CCSD(T)//PBE0-D3(BJ) run on the gas-phase reaction Si(OiPr)4 → Si(OH)(OiPr)3 + propene (remark: not checked against measurements) finished: reaction enthalpy ΔHr at T = 298 K = 62.0 kJ mol⁻¹